DFT results

Compound  Space group  Theory  E_f [eV per atom]
hexagonal Ho5Tl4  P6_3/mcm  r²SCAN+rVV10  -0.48
trigonal BiInTe  P3m1  r²SCAN+rVV10  -0.27
cubic LaHg2Bi  Fm-3m  GGA-PBEsol  -0.52
Sc3In2Te6  C2/m  r²SCAN+rVV10  -1.06
CaCu5-type GdFe5  P6/mmm  r²SCAN  0.00
BaThN2  P63/mmc  r²SCAN  -1.43
triclinic Ba2Ti11O24  P1  r²SCAN+rVV10  -3.39
orthorhombic Sr4Zn3Ge  Pmm2  r²SCAN  -0.34